First-principles data

Compound & Space group & System & Theory & Result \\
\hline
NbWIr$_3$Co$_3$ & No. 38 & - & DFT-PBEsol & density of electronic states g(E) within roughly 0.4 eV on either side of the Fermi level 0.726 states/eV per atom; highest spin magnetic moment among all atomic sites 0.000 Bohr magnetons \\
Fe5Al8 & I-43m & Au substituting for Fe (12-fold site), 1 in 10 & DFT-r2SCAN & density of electronic states g(E) within roughly 0.4 eV on either side of the Fermi level 0.400 states/eV per atom; spin polarization ratio near the Fermi energy -28.78 %; net magnetic moment of the simulation cell (spin only) 15.27 Bohr magnetons; highest spin magnetic moment among all atomic sites 2.356 Bohr magnetons \\
Au$_3$In$_4$ & No. 12 & neutral boron interstitial, supercell of 28 atoms & r2SCAN+SOC & density of electronic states g(E) within roughly 0.4 eV on either side of the Fermi level 0.339 states/eV per atom \\
ordered Zr$_{0.8}$Ti$_{0.2}$C & No. 12 & scandium dopant on a zirconium site (site 1 of 2), 1 out of 12 & r2SCAN+SOC & density of electronic states g(E) within roughly 0.4 eV on either side of the Fermi level 0.167 states/eV per atom \\
BaRuRhP$_2$ & No. 119 & neutral vacant phosphorus site, supercell of 25 atoms & DFT-PBEsol & density of electronic states g(E) within roughly 0.4 eV on either side of the Fermi level 0.390 states/eV per atom \\
SrFe$_{12}$O$_{19}$ & No. 194 & neutral vacant iron site (site 1 of 5), supercell of 64 atoms & DFT-PBEsol & density of electronic states g(E) within roughly 0.4 eV on either side of the Fermi level 0.729 states/eV per atom; spin polarization ratio near the Fermi energy -70.64 %; net magnetic moment of the simulation cell (spin only) 49.99 Bohr magnetons; highest spin magnetic moment among all atomic sites 3.228 Bohr magnetons \\
La$_2$PdAs & No. 63 & - & DFT-r2SCAN & density of electronic states g(E) within roughly 0.4 eV on either side of the Fermi level 0.576 states/eV per atom \\
Ta$_3$MnGa$_2$C$_2$ & No. 156 & zirconium dopant on a tantalum site (site 2 of 3), 1 out of 12 & DFT-r2SCAN & density of electronic states g(E) within roughly 0.4 eV on either side of the Fermi level 0.303 states/eV per atom; spin polarization ratio near the Fermi energy -17.33 %; net magnetic moment of the simulation cell (spin only) 12.19 Bohr magnetons; highest spin magnetic moment among all atomic sites 3.166 Bohr magnetons \\